Computed values

crystal  symmetry  system  functional  result
Cd3ZnSe4  Cm  -  Stillinger-Weber (force field)  Hill shear modulus 31.60 GPa; VRH Young's modulus 80.10 GPa; VRH Poisson's ratio 0.268; longitudinal sound velocity vl (polycrystalline) 4.196 km/s; isotropic aggregate VS 2.364 km/s; Debye temperature from elastic constants 263.0 K
Si2COS  Cc  (010) surface, 12.3 Å film  DFT-PBE  CBM depth below vacuum 3.83 eV
Sc2Ba3O6(101) slab  I4/mmm  slab thickness = 4.0 Å  r2SCAN+rVV10  IP 4.35 eV
cubic Ti2C  -  -  MACE-MPA-0 (machine-learned potential)  average volume per atom 13.3 Å³ per atom
RuOCl2  -  Fe-for-Ru substitution (Fe_Ru) in a sheet, doped with 25% iron, biaxially strained in-plane by -1%  DFT-PBE  total spin moment ms of the cell 2.332 μ_B; largest local magnetic moment (spin contribution) 2.681 μ_B
SnPbSe2(11-20) slab  R-3m  slab thickness = 6.5 Å  DFT-PBE  vacuum work function 4.19 eV
NiPdGe2  Pmc21  -  DFT-PBEsol  a-axis length 3.453 Å; lattice parameter b 6.009 Å; lattice parameter c 5.567 Å; density 8.924 g cm⁻³; ⟨dNN⟩ 2.392 Å; separation of the closest pair of atoms 2.364 Å
anatase IrO2(110) slab  -  slab thickness = 5.5 Å  DFT (LDA)  IP 5.81 eV